ordered PtSe0.25S0.75 (space group I-42m) was studied in PET-OMAD-S (machine-learned potential), where its shear modulus (Hill average) equals 25.55 GPa, its Young's modulus (Hill average) equals 71.55 GPa, its highest zone-centre vibration of the computed cell equals 433.3 cm⁻¹ and its Poisson's ratio (Hill average) equals 0.400. ZrPt3S8 (space group P-3m1) was studied in LDA, where its shear modulus (Hill average) equals 30.58 GPa, its Young's modulus (Hill average) equals 76.29 GPa, its elastic constant C11 equals 158.2 GPa, its elastic constant C12 equals 56.72 GPa and its elastic constant C13 equals 33.05 GPa. AsCd3ClI2 (space group Pm) was studied in MACE-MPA-0 (machine-learned potential), where its shear modulus (Hill average) equals 6.47 GPa, its Young's modulus (Hill average) equals 17.25 GPa, its Poisson's ratio (Hill average) equals 0.332, its longitudinal speed of sound in a polycrystal equals 2.394 km/s, its transverse speed of sound in a polycrystal equals 1.200 km/s and its elastic Debye temperature equals 120.2 K. Ac4N2Se2O (space group Cm) was studied in PBEsol, where its shear modulus (Hill average) equals 21.95 GPa, its Young's modulus (Hill average) equals 57.30 GPa, its highest zone-centre vibration of the computed cell equals 517.4 cm⁻¹, its Poisson's ratio (Hill average) equals 0.305, its longitudinal speed of sound in a polycrystal equals 3.264 km/s and its transverse speed of sound in a polycrystal equals 1.727 km/s. Within N12, ordered Mg0.5Cd0.25Zn0.25O (space group R-3m) is found to have a shear modulus (Hill average) of 79.15 GPa, a Young's modulus (Hill average) of 204.4 GPa, an elastic constant C11 of 278.3 GPa, an elastic constant C12 of 105.6 GPa and an elastic constant C13 of 97.37 GPa. Within r²SCAN, LiNbO3-type magnesium metastannate is found to have a shear modulus (Hill average) of 99.87 GPa, a Young's modulus (Hill average) of 252.2 GPa, an elastic constant C11 of 317.3 GPa, an elastic constant C12 of 121.7 GPa and an elastic constant C13 of 107.7 GPa. LaBrI2 (space group Cmcm) was studied in optB88-vdW, where its shear modulus (Hill average) equals 9.89 GPa, its Young's modulus (Hill average) equals 25.64 GPa and its Poisson's ratio (Hill average) equals 0.296. Within PET-OMat-S (machine-learned potential), Ag3CuIn2 (space group P1) is found to have a shear modulus (Hill average) of 17.06 GPa, a Young's modulus (Hill average) of 47.58 GPa, a highest zone-centre vibration of the computed cell of 160.2 cm⁻¹, an energy of mixing from Ag2In and Cu2In in the C2/c structure of 31.46 meV/atom, a Poisson's ratio (Hill average) of 0.395 and a longitudinal speed of sound in a polycrystal of 3.264 km/s. CoGeMnTi (space group F-43m) was studied in PET-OMat-S (machine-learned potential), where its shear modulus (Hill average) equals 115.8 GPa, its Young's modulus (Hill average) equals 290.4 GPa, its elastic constant C11 equals 354.3 GPa, its elastic constant C12 equals 118.5 GPa, its elastic constant C44 equals 114.3 GPa and its Poisson's ratio (Hill average) equals 0.255. CoO2Sr (space group P3_121) was studied in MACE-MPA-0 (machine-learned potential), where its shear modulus (Hill average) equals 26.30 GPa, its Young's modulus (Hill average) equals 71.58 GPa, its elastic constant C11 equals 128.8 GPa, its elastic constant C12 equals 81.36 GPa, its elastic constant C13 equals 62.22 GPa and its elastic constant C33 equals 109.4 GPa. Within PET-OMAD-S (machine-learned potential), AuS2Sc (space group R-3m) is found to have a shear modulus (Hill average) of 16.53 GPa, a Young's modulus (Hill average) of 45.76 GPa, an elastic constant C11 of 70.72 GPa, an elastic constant C12 of 33.74 GPa, an elastic constant C13 of 62.95 GPa and an elastic constant C33 of 258.9 GPa. Within PET-MAD-S 1.6 (machine-learned potential), Al3W2 (space group P4/m) is found to have a shear modulus (Hill average) of 42.49 GPa, a Young's modulus (Hill average) of 117.1 GPa, an elastic constant C11 of 264.4 GPa, an elastic constant C12 of 127.4 GPa, an elastic constant C13 of 101.1 GPa and an elastic constant C33 of 259.1 GPa. Within PBEsol, Br4CsIn2Tl (space group P2/m) is found to have a shear modulus (Hill average) of 6.23 GPa, a Young's modulus (Hill average) of 16.82 GPa, a Poisson's ratio (Hill average) of 0.349, a longitudinal speed of sound in a polycrystal of 2.340 km/s and a transverse speed of sound in a polycrystal of 1.127 km/s. Within PET-OMat-S (machine-learned potential), B2NbV (space group Pmc2_1) is found to have a shear modulus (Hill average) of 194.8 GPa, a Young's modulus (Hill average) of 467.6 GPa, a Poisson's ratio (Hill average) of 0.201, a longitudinal speed of sound in a polycrystal of 8.888 km/s, a transverse speed of sound in a polycrystal of 5.439 km/s and an elastic Debye temperature of 818.2 K. Within PET-OMat-S (machine-learned potential), KInMoWO8 (space group P3m1) is found to have a shear modulus (Hill average) of 17.22 GPa, a Young's modulus (Hill average) of 43.54 GPa, a highest zone-centre vibration of the computed cell of 947.9 cm⁻¹, an energy of mixing from KInMo2O8 and KInW2O8 in the P-3m1 structure of 0.570 meV/atom, a Poisson's ratio (Hill average) of 0.264 and a longitudinal speed of sound in a polycrystal of 3.615 km/s. Ag2BaCl8 (space group I422) was studied in PBEsol, where its shear modulus (Hill average) equals 2.41 GPa, its Young's modulus (Hill average) equals 6.87 GPa, its elastic constant C11 equals 22.57 GPa, its elastic constant C12 equals 12.48 GPa and its elastic constant C13 equals 11.04 GPa. Within PET-MAD-S 1.6 (machine-learned potential), Hf4CN2 (space group I-4m2) is found to have a shear modulus (Hill average) of 146.8 GPa, a Young's modulus (Hill average) of 350.9 GPa, an elastic constant C11 of 428.8 GPa, an elastic constant C12 of 74.81 GPa, an elastic constant C13 of 76.22 GPa and an elastic constant C33 of 411.8 GPa. Within PET-MAD-S 1.6 (machine-learned potential), BeCd2MgSe4 (space group Pm) is found to have a shear modulus (Hill average) of 20.03 GPa, a Young's modulus (Hill average) of 53.28 GPa, a Poisson's ratio (Hill average) of 0.330, a longitudinal speed of sound in a polycrystal of 4.070 km/s, a transverse speed of sound in a polycrystal of 2.051 km/s and an elastic Debye temperature of 234.1 K. AlCuScZn (space group F-43m) was studied in PET-OMAD-S (machine-learned potential), where its shear modulus (Hill average) equals 44.05 GPa, its Young's modulus (Hill average) equals 114.7 GPa, its elastic constant C11 equals 128.9 GPa, its elastic constant C12 equals 80.63 GPa, its elastic constant C44 equals 65.90 GPa and its Poisson's ratio (Hill average) equals 0.302. Within SevenNet-l3i5 (machine-learned potential), MgO3Pd (space group P6_322) is found to have a shear modulus (Hill average) of 45.01 GPa, a Young's modulus (Hill average) of 117.6 GPa, an elastic constant C11 of 149.4 GPa, an elastic constant C12 of 70.13 GPa, an elastic constant C13 of 45.60 GPa and an elastic constant C33 of 320.7 GPa. Within SevenNet-0 (machine-learned potential), CsK3H4O4 (space group P1) is found to have a shear modulus (Hill average) of 9.89 GPa, a Young's modulus (Hill average) of 25.91 GPa, a highest zone-centre vibration of the computed cell of 3439 cm⁻¹, an energy of mixing from KHO and CsHO in the Cmc21 structure of 19.43 meV/atom, a Poisson's ratio (Hill average) of 0.309 and a longitudinal speed of sound in a polycrystal of 3.590 km/s. Within LDA, ordered Cs0.5Rb0.5CaAs0.5Sb0.5 (space group P4mm) is found to have a shear modulus (Hill average) of 11.04 GPa, a Young's modulus (Hill average) of 28.46 GPa, an elastic constant C11 of 45.57 GPa, an elastic constant C12 of 6.90 GPa and an elastic constant C13 of 15.14 GPa. Within PBEsol, LuO4Sb (space group C2/m) is found to have a shear modulus (Hill average) of 42.91 GPa, a Young's modulus (Hill average) of 116.9 GPa, a Poisson's ratio (Hill average) of 0.362, a longitudinal speed of sound in a polycrystal of 5.426 km/s and a transverse speed of sound in a polycrystal of 2.522 km/s. Within PBEsol, Cd5S2Se2Te (space group Imm2) is found to have a shear modulus (Hill average) of 15.62 GPa, a Young's modulus (Hill average) of 42.66 GPa, a Poisson's ratio (Hill average) of 0.365, a longitudinal speed of sound in a polycrystal of 3.678 km/s and a transverse speed of sound in a polycrystal of 1.694 km/s. AlCo2Ge (space group P4/mmm) was studied in SevenNet-0 (machine-learned potential), where its shear modulus (Hill average) equals 50.42 GPa, its Young's modulus (Hill average) equals 139.0 GPa, its elastic constant C11 equals 255.0 GPa, its elastic constant C12 equals 114.6 GPa, its elastic constant C13 equals 185.2 GPa and its elastic constant C33 equals 273.9 GPa. Within MACE-MPA-0 (machine-learned potential), Mg3Rh4Zr (space group P4/mmm) is found to have a shear modulus (Hill average) of 62.59 GPa, a Young's modulus (Hill average) of 161.8 GPa, an elastic constant C11 of 225.4 GPa, an elastic constant C12 of 74.27 GPa, an elastic constant C13 of 98.56 GPa and an elastic constant C33 of 179.8 GPa. Cu4In3O8Y (space group R-3m) was studied in PET-OMAD-S (machine-learned potential), where its shear modulus (Hill average) equals 33.27 GPa, its Young's modulus (Hill average) equals 91.86 GPa, its elastic constant C11 equals 169.0 GPa, its elastic constant C12 equals 77.05 GPa, its elastic constant C13 equals 101.8 GPa and its elastic constant C33 equals 314.0 GPa. B3InN4 (space group Pm) was studied in PBEsol, where its shear modulus (Hill average) equals 109.5 GPa, its Young's modulus (Hill average) equals 280.9 GPa, its Poisson's ratio (Hill average) equals 0.283, its longitudinal speed of sound in a polycrystal equals 8.618 km/s, its transverse speed of sound in a polycrystal equals 4.738 km/s and its elastic Debye temperature equals 765.8 K. BeCuAuSiSe4 (space group I-4) was studied in PET-OMAD-S (machine-learned potential), where its shear modulus (Hill average) equals 28.93 GPa, its Young's modulus (Hill average) equals 76.60 GPa, its highest zone-centre vibration of the computed cell equals 487.9 cm⁻¹, its Poisson's ratio (Hill average) equals 0.324, its longitudinal speed of sound in a polycrystal equals 4.233 km/s and its transverse speed of sound in a polycrystal equals 2.159 km/s. Within PET-MAD-S 1.6 (machine-learned potential), BaGa6 (space group P4/mmm) is found to have a shear modulus (Hill average) of 27.11 GPa, a Young's modulus (Hill average) of 68.77 GPa, an elastic constant C11 of 85.18 GPa, an elastic constant C12 of 22.47 GPa, an elastic constant C13 of 29.17 GPa and an elastic constant C33 of 120.8 GPa. ordered Ta1.5Nb0.5WAg (space group Pmm2) was studied in PET-OMat-S (machine-learned potential), where its shear modulus (Hill average) equals 62.76 GPa, its Young's modulus (Hill average) equals 168.7 GPa, its Poisson's ratio (Hill average) equals 0.344, its longitudinal speed of sound in a polycrystal equals 4.289 km/s, its transverse speed of sound in a polycrystal equals 2.093 km/s and its elastic Debye temperature equals 268.8 K. Ga2GeTe (space group I-42d) was studied in PET-MAD-S 1.6 (machine-learned potential), where its shear modulus (Hill average) equals 29.47 GPa, its Young's modulus (Hill average) equals 74.91 GPa, its elastic constant C11 equals 80.87 GPa, its elastic constant C12 equals 40.47 GPa, its elastic constant C13 equals 41.20 GPa and its elastic constant C33 equals 82.85 GPa.